Calculated properties

| Compound | Symmetry | System | Functional | Remark | net spin magnetic moment per cell [μ_B] | Maximum local spin moment [μ_B] |
|---|---|---|---|---|---|---|
| Ge3Si3N8 | C2 | Al substituting for Si (site 1 of 2), 1 in 6 | DFT-PBE | - | 0.999 | 0.075 |
| monoclinic AgP2 | No. 14 | neutral vacancy on the P sublattice (5-fold site), supercell of 24 atoms | DFT-PBE | doubtful: the moment doesn't fit the electron count, so bands are partly filled on this k-mesh | 0.587 | 0.069 |
| monoclinic PbSb2O3S3 | No. 8 | Sn at the Sb position, 1 in every 6 substituted | DFT-PBEsol | - | 1 | 0.261 |
| chalcopyrite LiInTe2 | - | neutral vacancy on the In sublattice, supercell of 32 atoms | DFT-PBE | doubtful: the moment doesn't fit the electron count, so bands are partly filled on this k-mesh | 0.760 | 0.091 |
| K6Si2O7 | P21/c | neutral K vacancy (site 2 of 3), 30-atom cell | DFT-PBEsol | - | 1 | 0.151 |
| B20 CoSi | - | Al at the Si position, 25% Al doping | DFT-PBEsol | - | 0.961 | 0.249 |
| rhombohedral OsSi | No. 146 | neutral antisite Si on the Os sublattice (13-fold site), 32-atom simulation cell, +1% equibiaxial strain parallel to (111) | DFT-PBEsol | doubtful: the moment doesn't fit the electron count, so bands are partly filled on this k-mesh | 0.837 | 0.067 |
| monoclinic HfTiO4 | No. 8 | neutral vacancy on the O sublattice (next to 3 Ti), supercell of 36 atoms | DFT-PBE | - | 0.000 | 0.179 |
| rhombohedral Ga4As3Sb | No. 160 | Sn at the Ga position (site 2 of 4), 25% Sn doping | DFT (r2SCAN) | doubtful | 0.365 | 0.066 |
| rhombohedral Li2TaNbO6 | No. 146 | W at the Ta position, 1 in every 4 substituted | DFT (r2SCAN) | doubtful | 0.333 | 0.190 |
| hexagonal MoSSe | No. 187 | As at the Se position (site 1 of 2), 1 in every 12 substituted | DFT (LDA) | doubtful | 0.274 | 0.035 |
| GeAsSe | - | neutral antisite Ge on the As sublattice in a sheet, supercell of 24 atoms | rSCAN | - | 1 | 0.164 |
| rhombohedral Li2MnV3O8 | No. 146 | neutral vacancy on the O sublattice (next to 1 Mn and 3 V), supercell of 28 atoms | DFT-PBE | - | 16 | 4.226 |
| hexagonal H4PF | No. 186 | neutral vacancy on the F sublattice, supercell of 36 atoms | PBE+D3 | - | 1 | 0.232 |
| orthorhombic HfZrTi2O8 | No. 25 | N at the O position (site 4 of 8), 1 in every 16 substituted | DFT (r2SCAN) | - | 1 | 0.629 |
| cubic Cu2O | No. 224 | neutral O interstitial, supercell of 24 atoms | DFT-PBEsol | doubtful: the moment doesn't fit the electron count, so bands are partly filled on this k-mesh | 1.821 | 0.256 |
| rhombohedral Zr3Si3N8 | No. 146 | neutral vacancy on the N sublattice (next to 2 Si), supercell of 28 atoms | DFT-PBEsol | - | 0.999 | 0.093 |
| orthorhombic La2Ti2O7 | No. 36 | As at the O position (site 5 of 7), 7.14% As doping | optB86b-vdW | doubtful: the moment doesn't fit the electron count, so bands are partly filled on this k-mesh | 0.501 | 0.158 |
| trigonal ZrSiC2 | No. 156 | vanadium at the Zr position (site 3 of 3), 11.1% V doping | DFT (r2SCAN) | doubtful | 0.342 | 0.145 |
| trigonal Ga2SeS | No. 156 | Br at the Se position (site 1 of 2), 1 in every 8 substituted | PBE+D3(BJ) | doubtful: the moment doesn't fit the electron count, so bands are partly filled on this k-mesh | 0.559 | 0.031 |
| tetragonal KMgP | No. 129 | neutral vacancy on the Mg sublattice, supercell of 24 atoms | DFT-PBEsol | doubtful: the moment doesn't fit the electron count, so bands are partly filled on this k-mesh | 1.111 | 0.159 |
| rhombohedral Mg3Zn2O5 | No. 166 | neutral vacancy on the Zn sublattice, supercell of 40 atoms | DFT (r2SCAN) | - | 2 | 0.207 |
| KCrP2S7 | C2 | neutral P-on-S antisite (site 3 of 4), 33-atom cell | DFT-PBE | - | 8 | 2.601 |
| orthorhombic CdZnO2 | No. 31 | Fe at the Zn position, 1 in every 8 substituted | optB88-vdW | doubtful: the moment doesn't fit the electron count, so bands are partly filled on this k-mesh | 4.886 | 3.833 |
| Si3Ge5 | P3m1 | P substituting for Ge (site 3 of 5), 20% P | DFT-PBE | doubtful | 0.200 | 0.041 |
| GaAl5N6 | P31m | C substituting for N (site 2 of 3), 5.56% C | DFT (LDA) | - | 1 | 0.174 |
| orthorhombic RbKAl2F8 | No. 65 | neutral vacancy on the F sublattice (site 3 of 3), supercell of 24 atoms | DFT-PBEsol | - | 1 | 0.150 |
| rhombohedral TiSn3S8 | No. 166 | As at the S position (next to 2 Sn and 1 Ti), 1 in every 16 substituted | DFT-PBEsol | doubtful | 0.129 | 0.038 |
| half-Heusler ScNiSb | No. 216 | Au at the Ni position, 1 in every 8 substituted | mBJ | doubtful | 0.001 | 0.000 |
| cubic Al3GaN4 | No. 221 | O at the N position (next to 6 Al), 1 in every 16 substituted | DFT-PBEsol | doubtful | 0.343 | 0.050 |
| monoclinic MgNiO2 | No. 12 | neutral vacancy on the O sublattice (next to 2 Mg and 4 Ni), supercell of 24 atoms | DFT-PBE | doubtful | 4 | 1.434 |
| orthorhombic LiMnVO4 | No. 63 | N at the O position (4-fold site), 12.5% N doping | DFT-PBEsol | not the ground state | 9 | 3.394 |